| Crystal | Symmetry | System | Functional | Remark | Result |
|---|---|---|---|---|---|
| otherwise H-covered Si(110) | - | band of the antisymmetric stretch of H bonded to two Si (one mode per cell) at the reacting site after the step SiH2CH3* → SiH* + CH4(g) (at two bonded surface atoms (Si-SiH2CH3 and Si-H)), 1.3 nm² cell | r²SCAN+rVV10 | not checked against measurements; this method's intensities are noisy on Si and Ge, and weak ones by twofold or more; the product may have lower forms | out-of-plane IR intensity per cell 57 km/mol |
| HZO | Pc, #7 | Fe diffusing interstitially, an ordered alloy, path: the lowest for long-range travel along one line, charge +3 | hybrid DFT (HSE06) | a change of spin could lower the barrier; a rival form or path lies close; the supercell may bias an open shell's anisotropy; not checked against measurements | strain derivative of the migration barrier for biaxial strain in the (001) plane (tensile positive) 66 meV/%; dE_m/dε (uniaxial stress ∥ [100], tensile ε > 0) 57 meV/% |